First-principles data

With r²SCAN + T-matrix and Boltzmann transport, we obtain for Ca on Ge's site in zinc-blende GeSi (F-43m) (ordered model, charge -2, Ca relaxed off the site, no free-carrier scattering, 1e20 defects/cm³, 300 K, relaxation-time approximation) (remark: this method missed its lab check on dopants that give free carriers; the real, disordered material conducts heat much less well; rough, as an atom is too loosely held to be harmonic) a phonon frequency at 50% cumulative lattice thermal conductivity of 1.1 THz and a Λ_ph at 50% cumulative κ_ph of 910 nm. With PBEsol (partly with r²SCAN force constants) + T-matrix and Boltzmann transport, we obtain for an arsenic dopant on a tin site in rutile tin dioxide (P4₂/mnm) (charge state +1, free-carrier scattering neglected, defect concentration 1 × 10²⁰ cm⁻³, T = 300 K, RTA) (remark: the same calculation in r2SCAN missed its lab check on dopants that give free carriers; the defect's scattering is probably a little low) a phonon frequency at 50% cumulative lattice thermal conductivity of 2.7 THz and a Λ_ph at 50% cumulative κ_ph of 69 nm. With PBEsol (partly with r²SCAN force constants) + T-matrix and Boltzmann transport, we obtain for a lead dopant on a magnesium site in magnesium oxide (neutral defects, 1 × 10²⁰ cm⁻³, 300 K, RTA) (remark: the same calculation in r2SCAN missed its lab check) a phonon frequency at 50% cumulative lattice thermal conductivity of 6.7 THz and a Λ_ph at 50% cumulative κ_ph of 18 nm. With r²SCAN + T-matrix and Boltzmann transport, we obtain for a nitrogen dopant on an oxygen site in indium gallium zinc oxide (R3m) (ordered model, (3 Ga + 1 Zn)-coordinated O site, neutral, 1 unpaired electron, 1e20 defects/cm³, 300 K, relaxation-time approximation) (remark: this method missed its lab check; leaves out scattering by the defect's spin or reorientation; the real, disordered material conducts heat much less well) a phonon frequency at 50% cumulative lattice thermal conductivity of 1.7 THz and a Λ_ph at 50% cumulative κ_ph of 170 nm. Calculations on a hydrogen dopant on a phosphorus site in cubic boron phosphide (neutral, H relaxed off-center, defect concentration 1 × 10²⁰ cm⁻³, 300 K, RTA) with r²SCAN + T-matrix and Boltzmann transport (remark: this method missed its lab check) yield a phonon frequency at 50% cumulative lattice thermal conductivity of 3.3 THz and a Λ_ph at 50% cumulative κ_ph of 600 nm. With PBEsol (partly with r²SCAN force constants) + T-matrix and Boltzmann transport, we obtain for Bi on C's site in 3C-SiC (F-43m) (charge +1, no free-carrier scattering, 1e20 defects/cm³, 300 K, relaxation-time approximation) (remark: the same calculation in r2SCAN missed its lab check on dopants that give free carriers; the defect's scattering is probably a little low) a phonon frequency at 50% cumulative lattice thermal conductivity of 5.9 THz and a Λ_ph at 50% cumulative κ_ph of 100 nm. With HSE06 (partly with r²SCAN force constants) + T-matrix and Boltzmann transport, we obtain for a platinum dopant on a gallium site in β-gallium(III) oxide (Ga_oct site, q = +1, 1×10²⁰ defects cm⁻³, T = 300 K, RTA without phonon-electron scattering) (remark: the same calculation in r2SCAN missed its lab check on dopants that give free carriers; the defect's scattering is probably a little low) a phonon frequency at 50% cumulative lattice thermal conductivity of 2.2 THz and a Λ_ph at 50% cumulative κ_ph of 69 nm. With PBEsol (partly with r²SCAN force constants) + T-matrix and Boltzmann transport, we obtain for an oxygen dopant on a phosphorus site in gallium phosphide (charge state -1, free-carrier scattering neglected, defect concentration 1 × 10²⁰ cm⁻³, T = 300 K, RTA) (remark: the same calculation in r2SCAN missed its lab check on dopants that give free carriers; the defect's scattering is probably a little low; from a small supercell, whose images affect the defect strongly) a phonon frequency at 50% cumulative lattice thermal conductivity of 1.6 THz and a Λ_ph at 50% cumulative κ_ph of 480 nm. Calculations on Sc on In's site in zinc-blende InAs (F-43m) (neutral, 1e20 defects/cm³, 300 K, relaxation-time approximation) with r²SCAN + T-matrix and Boltzmann transport (remark: this method missed its lab check; the host's gap nearly or wholly closes in this functional) yield a phonon frequency at 50% cumulative lattice thermal conductivity of 0.97 THz and a Λ_ph at 50% cumulative κ_ph of 320 nm. Calculations on a phosphorus dopant on an aluminum site in aluminum nitride (neutral defects, 1 × 10²⁰ cm⁻³, 300 K, RTA) with r²SCAN + T-matrix and Boltzmann transport (remark: this method missed its lab check) yield a phonon frequency at 50% cumulative lattice thermal conductivity of 3.6 THz and a Λ_ph at 50% cumulative κ_ph of 190 nm. With HSE06 (partly with r²SCAN force constants) + T-matrix and Boltzmann transport, we obtain for a lithium substitutional in germanium (charge state -3, off-site Li (interstitial–vacancy-like), free-carrier scattering neglected, defect concentration 1×10²⁰ cm⁻³, 300 K, RTA) (remark: the same calculation in r2SCAN missed its lab check on dopants that give free carriers; rough, as its electronic state depends on the k-points; rough, as an atom is too loosely held to be harmonic) a phonon frequency at 50% cumulative lattice thermal conductivity of 0.74 THz and a Λ_ph at 50% cumulative κ_ph of 1300 nm. With r²SCAN + T-matrix and Boltzmann transport, we obtain for potassium at an interstitial site in silicon (charge state +1, free-carrier scattering neglected, defect concentration 1 × 10²⁰ cm⁻³, T = 300 K, RTA) (remark: this method missed its lab check on dopants that give free carriers) a phonon frequency at 50% cumulative lattice thermal conductivity of 1.5 THz and a Λ_ph at 50% cumulative κ_ph of 1700 nm. With HSE06 (partly with r²SCAN force constants) + T-matrix and Boltzmann transport, we obtain for iron at an interstitial site in α-aluminum oxide (charge state +2, free-carrier scattering neglected, defect concentration 1 × 10²⁰ cm⁻³, T = 300 K, RTA) (remark: the same calculation in r2SCAN missed its lab check on dopants that give free carriers; the defect's scattering is probably a little low) a phonon frequency at 50% cumulative lattice thermal conductivity of 4.0 THz and a Λ_ph at 50% cumulative κ_ph of 62 nm. With PBEsol (partly with r²SCAN force constants) + T-matrix and Boltzmann transport, we obtain for a vacancy on As's site in zinc-blende GaAs (F-43m) (charge +3, no free-carrier scattering, 1e20 defects/cm³, 300 K, relaxation-time approximation) (remark: the same calculation in r2SCAN missed its lab check on dopants that give free carriers; the defect's scattering is probably a little low; a lower structure may have been missed; this charge state may not be the stable one) a phonon frequency at 50% cumulative lattice thermal conductivity of 1.1 THz and a Λ_ph at 50% cumulative κ_ph of 160 nm. Calculations on a molybdenum dopant on an aluminum site in zinc-blende aluminum phosphide (RTA at 300 K, q = +1, S = 2/2, n_def = 1×10²⁰ cm⁻³, without phonon–carrier scattering) with PBEsol (partly with r²SCAN force constants) + T-matrix and Boltzmann transport (remark: the same calculation in r2SCAN missed its lab check on dopants that give free carriers; the defect's scattering is probably a little low; leaves out scattering by the defect's spin or reorientation) yield a phonon frequency at 50% cumulative lattice thermal conductivity of 2.1 THz and a Λ_ph at 50% cumulative κ_ph of 130 nm. With HSE06 (partly with r²SCAN force constants) + T-matrix and Boltzmann transport, we obtain for an oxygen dopant on an arsenic site in aluminum arsenide (charge state +1, off-center O, free-carrier scattering neglected, defect concentration 1×10²⁰ cm⁻³, 300 K, RTA) (remark: the same calculation in r2SCAN missed its lab check on dopants that give free carriers; the defect's scattering is probably a little low) a phonon frequency at 50% cumulative lattice thermal conductivity of 1.5 THz and a Λ_ph at 50% cumulative κ_ph of 370 nm. Calculations on lithium at an interstitial site in wurtzite beryllium oxide (P6₃mc) (charge state +1, free-carrier scattering neglected, defect concentration 1 × 10²⁰ cm⁻³, T = 300 K, RTA) with r²SCAN + T-matrix and Boltzmann transport (remark: this method missed its lab check on dopants that give free carriers; the defect's scattering is probably a little low) yield a phonon frequency at 50% cumulative lattice thermal conductivity of 8.2 THz and a Λ_ph at 50% cumulative κ_ph of 74 nm. With r²SCAN + T-matrix and Boltzmann transport, we obtain for a cobalt dopant on an indium site in bixbyite indium(III) oxide (Ia3̄) (In site with S₆ symmetry, neutral charge state, defect concentration 1×10²⁰ cm⁻³, T = 300 K, RTA) (remark: this method missed its lab check) a phonon frequency at 50% cumulative lattice thermal conductivity of 1.5 THz and a Λ_ph at 50% cumulative κ_ph of 120 nm. Calculations on interstitial B in C (Fd-3m) (charge -1, no free-carrier scattering, 1e20 defects/cm³, 300 K, relaxation-time approximation) with HSE06 (partly with r²SCAN force constants) + T-matrix and Boltzmann transport (remark: the same calculation in r2SCAN missed its lab check on dopants that give free carriers; from a small supercell, whose images affect the defect strongly) yield a phonon frequency at 50% cumulative lattice thermal conductivity of 5.5 THz and a Λ_ph at 50% cumulative κ_ph of 2300 nm. Calculations on interstitial Mg in BN (F-43m) (charge +2, no free-carrier scattering, 1e20 defects/cm³, 300 K, relaxation-time approximation) with HSE06 (partly with r²SCAN force constants) + T-matrix and Boltzmann transport (remark: the same calculation in r2SCAN missed its lab check on dopants that give free carriers; the defect's scattering is probably a little low; from a small supercell, whose images affect the defect strongly) yield a phonon frequency at 50% cumulative lattice thermal conductivity of 4.9 THz and a Λ_ph at 50% cumulative κ_ph of 920 nm. Calculations on a molybdenum dopant on an indium site in indium phosphide (RTA at 300 K, q = +1, S = 2/2, n_def = 1×10²⁰ cm⁻³, without phonon–carrier scattering) with r²SCAN + T-matrix and Boltzmann transport (remark: this method missed its lab check on dopants that give free carriers; the defect's scattering is probably a little low; leaves out scattering by the defect's spin or reorientation) yield a phonon frequency at 50% cumulative lattice thermal conductivity of 1.3 THz and a Λ_ph at 50% cumulative κ_ph of 540 nm. With PBEsol (partly with r²SCAN force constants) + T-matrix and Boltzmann transport, we obtain for a phosphorus dopant on a germanium site in argutite (germania) (charge state +1, free-carrier scattering neglected, defect concentration 1 × 10²⁰ cm⁻³, T = 300 K, RTA) (remark: the same calculation in r2SCAN missed its lab check on dopants that give free carriers; the defect's scattering is probably a little low) a phonon frequency at 50% cumulative lattice thermal conductivity of 3.7 THz and a Λ_ph at 50% cumulative κ_ph of 61 nm. Calculations on a chromium dopant on a gallium site in gallium nitride (RTA at 300 K, q = +1, S = 2/2, n_def = 1×10²⁰ cm⁻³, without phonon–carrier scattering) with r²SCAN + T-matrix and Boltzmann transport (remark: this method missed its lab check on dopants that give free carriers; the defect's scattering is probably a little low; leaves out scattering by the defect's spin or reorientation; the change in the bonds probably reaches beyond the atoms calculated) yield a phonon frequency at 50% cumulative lattice thermal conductivity of 2.7 THz and a Λ_ph at 50% cumulative κ_ph of 570 nm. Calculations on interstitial Cu in cubic BAs (F-43m) (charge +1, no free-carrier scattering, 1e20 defects/cm³, 300 K, relaxation-time approximation) with HSE06 (partly with r²SCAN force constants) + T-matrix and Boltzmann transport (remark: the same calculation in r2SCAN missed its lab check on dopants that give free carriers) yield a phonon frequency at 50% cumulative lattice thermal conductivity of 3.5 THz and a Λ_ph at 50% cumulative κ_ph of 260 nm.